Calculated properties

Crystal, Space group, System, Theory, Remark, Result
Y2Sc4O9, "Cm, no. 8", "substitutional Ti on the Sc site (site 3 of 4), site fraction 1/8", r²SCAN, -, M_tot per cell 1 μ_B; largest local spin magnetic moment μ_spin 0.680 μ_B
BaCa2Au2, "Cmc2_1, no. 36", "substitutional La on the Ba site, site fraction 1/6", BLYP, -, D(E) averaged from about 0.4 eV below to about 0.4 eV above EF 0.721 states/eV per atom
Ca2AuGa, "Fm-3m, no. 225", "(110) face, 5.1 Å slab", HSE, doubtful: it includes the strain energy of another functional's geometry, surface energy per unit area 0.64 J/m2
Co2NiCu, "R3m, no. 160", "(11-20) face, 3.7 Å slab", r²SCAN, -, E_vac − EF 4.28 eV
CaMg2Zn9, "C2/m, no. 12", -, HSE, -, D(E) averaged from about 0.4 eV below to about 0.4 eV above EF 0.239 states/eV per atom
La2NiZn3, Pmm2, "Cd substituting for Zn (next to 1 Ni and 2 Zn), 1 in 12", GGA-PBEsol, -, substitution energy E_sub 0.05 eV
MgV2O6, C2/m, -, GGA-PBEsol, -, directionally averaged hole effective mass (harmonic mean) 3.374 mₑ; VRH Poisson's ratio 0.217; vL (polycrystal) 4.895 km/s; polycrystalline transverse sound velocity 2.943 km/s; θD^el 410.4 K
D022 VAl3, -, "substitutional Sc on the vanadium site, site fraction 1/9", r²SCAN, -, "lattice parameter a 3.766 angstrom; c 8.321 angstrom; doped-site bond distance d_avg, averaged over the 12 nearest neighbours 2.806 angstrom; ΔV_atom/V_atom 2.158 %"
ScTiNi2, "P4/mmm, no. 123", -, MACE-MPA-0 (machine-learned potential), -, volume 14.9 Å^3/atom
WPt12, "Im-3, no. 204", -, MACE-MPA-0 (machine-learned potential), without LO-TO splitting, highest Γ-point phonon frequency 176 cm⁻¹
LiLuSTe, P3m1, "(11-20) surface, 10.2 Å film", HISS+SOC, -, electron affinity (EA) 2.73 eV
Hf5NbFe4, "P4/mmm, no. 123", "(110) face, 6.6 Å slab", r²SCAN, -, magnetization M 0.37 μB per atom
PtPd2Al, Fmmm, -, r²SCAN, -, D(E) averaged from about 0.4 eV below to about 0.4 eV above EF 0.545 states/eV per atom
Cd5Zn2Se7, "R3m, no. 160", -, MS0, -, computed maximum gap around the Fermi energy 1.012 eV; computed energy separation between the highest filled and lowest empty states 1.012 eV
CdAt2, "R-3m, no. 166", "isolated sheet, 2-layer slab", rVV10, -, directionally averaged hole effective mass (harmonic mean) 0.625 mₑ
SrNiF4, Cmc21, "(010) surface, 7.2 Å film", r²SCAN+rVV10, not the ground state, electron affinity (EA) 3.38 eV
Ni3Si, Pm-3m, "Re substituting for Si, 25% Re", HSE, -, D(E) averaged from about 0.4 eV below to about 0.4 eV above EF 0.457 states/eV per atom
Hf2Ni3CuAl2, P3m1, "neutral Al vacancy (next to 6 Ni), 32-atom cell", r²SCAN, -, D(E) averaged from about 0.4 eV below to about 0.4 eV above EF 0.517 states/eV per atom
Fe3InPb2, "Cmmm, no. 65", -, r²SCAN, -, vL (polycrystal) 3.629 km/s; polycrystalline transverse sound velocity 2.030 km/s; θD^el 248.0 K
ordered Sr0.125Ca0.875, "Fm-3m, no. 225", "substitutional Ba on the Sr site, site fraction 1/4", HSE, -, D(E) averaged from about 0.4 eV below to about 0.4 eV above EF 0.947 states/eV per atom
Cs2HgF6, "Fm-3m, no. 225", "(110) face, 12.8 Å slab", r²SCAN, -, E_vac − EF 7.49 eV
Zr2TiS2Se4, "P3m1, no. 156", "substitutional Nb on the Zr site (next to 6 Se), site fraction 1/8", r²SCAN+D3(BJ), -, substitution energy E_sub 1.92 eV
Y3NiSn5, "P31m, no. 157", "neutral Sn-site vacancy (9-fold site), 27-atom host supercell", r²SCAN, -, average outward movement of the atoms coordinating the defect site -0.107 angstrom; largest atomic shift in the host crystal 0.284 angstrom
La6PS5, "C2/m, no. 12", -, r²SCAN, -, ΔEf -2.38 eV/atom
LiAlSe2, Pna21, "(010) surface, 16.5 Å film", HSE, -, electron affinity (EA) 2.85 eV
ScMnFe4, "F-43m, no. 216", "neutral Sc-on-Fe antisite, 24-atom host supercell", LDA, -, D(E) averaged from about 0.4 eV below to about 0.4 eV above EF 1.291 states/eV per atom; spin polarisation near the Fermi level 12.45 %; M_tot per cell 35.18 μ_B; largest local spin magnetic moment μ_spin 3.217 μ_B
PdIn2, "I4/mcm, no. 140", "(100) face, 13.1 Å slab", BLYP, -, E_vac − EF 3.55 eV
LaRhGeO, P4/nmm, "(100) surface, 8.2 Å film", HSE, -, electron affinity (EA) 3.50 eV
Pd2Te3, -, "slab cut parallel to the (10-10) plane, roughly 11 Å in thickness, outermost Te sites occupied by S", HSE, -, E_vac − EF 5.55 eV
HfCu4Zn4, I4/mmm, "Li substituting for Zn, 1 in 12", LDA, -, D(E) averaged from about 0.4 eV below to about 0.4 eV above EF 0.331 states/eV per atom
Sr2RhCoSi2, "P-4m2, no. 115", -, HSE, -, bulk modulus B 39 GPa
Pd8SbP2, C2/m, -, GGA-PBEsol, -, volume 15.0 Å^3/atom